First-principles data

C$_{7}$H$_{9}$FO$_{2}$ (C2/c) by HSE06 hybrid DFT => calculated least direct gap 3.57 eV, calculated band gap with spin-orbit coupling 3.57 eV